lithium iodide, (001) film, approximately 15 Å thick
functional: GGA-PBEsol
unit-cell edge length a: 4.183 Å
mean nearest-neighbour distance: 2.877 Å
out-of-plane distance between the outermost atoms: 11.98 Å

rock-salt BaSe [Fm-3m], (110) surface, 13.9 Å film
functional: r²SCAN
computed lowest direct band-gap energy E_dir: 2.178 eV
observed: bulk BaSe (NaCl type, Fm-3m): smallest direct gap 3.66 eV (single crystal, 2 K, direct gap at X point)

GeSSe, phosphorus atom occupying a sulfur lattice site in a sheet, 1 out of 12
functional: GGA-PBE
remark: doubtful
work function φ: 5.9 eV

NaBeAs [P6₃/mmc], (112̄0) slab, film thickness 5.7 Å
functional: r²SCAN
mean nearest-neighbour distance: 2.356 Å
slab thickness d between the centres of the outermost atoms: 4.155 Å
min. internuclear distance: 2.048 Å

Si7C [P-43m], neutral Cu interstitial, 32-atom cell
functional: GFN1-xTB (tight binding)
electronic DOS in a window of about ±0.4 eV centered on the Fermi energy: 0.395 states/eV per atom

ordered Hf₀.₅Zr₀.₅O₂ [Cmmm], bismuth atom occupying a zirconium lattice site, 1 out of 4
functional: GGA-PBEsol
substitutional energy: 7.9 eV

FeCo₂ [P6̄m2], (112̄0) slab, film thickness 7.3 Å
functional: GGA-PBEsol
work function φ: 4.3 eV

ordered Ga₀.₇₅In₀.₂₅N [Cm], (010) slab, film thickness 6.6 Å
functional: HSE06@PBE
ionization potential (IP): 6.4 eV

strontium gallium tantalate [I4/m], (100) slab, film thickness 8.3 Å
functional: r²SCAN
mean nearest-neighbour distance: 2.020 Å
slab thickness d between the centres of the outermost atoms: 7.670 Å
min. internuclear distance: 1.810 Å

Ni6Cd2HgPb3 [P-6m2]
functional: GGA-PBEsol
remark: doubtful: it includes the strain energy of another functional's geometry
mixing enthalpy with respect to P6̄m2 Ni₂CdPb and P6̄m2 Ni₂HgPb: 1.598 meV/atom

InAlO3 [C2/m]
functional: DFT-LDA
computed band gap: 2.5 eV

LiIn [Pm3̄m], neutral nitrogen interstitial, simulation box of 32 atoms
functional: GGA-PBEsol
maximum change in position of a host atom: 0.424 Å

SnSi₂Ge₃ [P3m1], neutral lithium interstitial, simulation box of 24 atoms
functional: GGA-PBEsol
remark: doubtful
electronic DOS in a window of about ±0.4 eV centered on the Fermi energy: 0.154 states/eV per atom

strontium fluoride, (111) film, thickness of about 10 Å, with substitution of the outermost F by Cl
functional: GGA-PBEsol
electron affinity: 3.3 eV

B19 WIr, (001) slab, film thickness 9.7 Å
functional: GGA-PBE
surface energy σ: 2.5 J m-2

ordered Mg₀.₅Zn₀.₅Ga₂O₄ [F4̄3m], neutral gallium-site vacancy, vs. pure elements, 28 atoms/cell
functional: GGA-PBEsol
formation energy: 9.3 eV

Fe₂PtNi₉ [P3̄m1], (0001) slab, film thickness 12.4 Å
functional: EAM (force field)
surface energy σ: 1.7 J m-2

Ge3Si3N8 [P-6], In substituting for Ge, 1 in 6
functional: GGA-PBEsol
substitutional energy: 3.1 eV

Pt5Cu3Al2 [C2/m]
functional: GGA-PBE
remark: doubtful: it includes the strain energy of another functional's geometry
E_f: -0.4 eV/atom

yttrium monobromide [P3̄m1]
functional: vdW-DF
electronic DOS in a window of about ±0.2 eV centered on the Fermi energy: 1.431 states/eV per atom
avg. Fermi velocity v_F: 1.917 10⁵ m/s

ordered Sn₀.₅Ge₀.₅C, sheet
functional: HSE06@PBE
electron affinity: 2.5 eV

CdSnSiGeO₇ [P1]
functional: PBE+D3(BJ)
electron band mass: 0.29 mₑ

ordered HfTe₁.₅S₁.₅, zirconium atom occupying a hafnium lattice site (10-fold site) in a sheet, doped with 12.5% zirconium, biaxially strained in-plane by +1%
functional: GGA-PBEsol
work function φ: 4.9 eV

tungsten diselenide, sheet
functional: DFT-LDA
electron affinity: 3.8 eV

ilmenite sodium antimonate [R3̄], (101̄1) slab, film thickness 18.0 Å
functional: PBE+D3(BJ)
ionization potential (IP): 6.3 eV

NbMoS₄ [C2/m]
functional: DFT-LDA
atomic volume: 18 Å^3/atom

ordered InSe₀.₅S₀.₅ [R3m]
functional: RPBE+D3
electron band mass: 0.12 mₑ

ordered W₀.₅Mo₀.₅O₃ [Amm2], sheet, layer number N = 1
functional: optB88-vdW
remark: doubtful
work function φ: 8.2 eV

WC-type molybdenum mononitride [P6̄m2], (112̄0) slab, film thickness 7.2 Å
functional: PW91
remark: doubtful: it includes the strain energy of another functional's geometry
surface energy σ: 1.9 J m-2

W₂Mo [I4/mmm], (001) slab, film thickness 18.9 Å
functional: GGA-PBEsol
mean nearest-neighbour distance: 2.684 Å
slab thickness d between the centres of the outermost atoms: 16.96 Å
min. internuclear distance: 2.615 Å

ordered Mg₀.₂₅Zn₀.₇₅S [Pmn2₁], (100) slab, film thickness 7.7 Å
functional: GGA-PBEsol
surface energy σ: 0.5 J m-2

Al₅GaN₆ [P31m], (101̄0) slab, film thickness 4.7 Å
functional: DFT-LDA
ionization potential (IP): 5.7 eV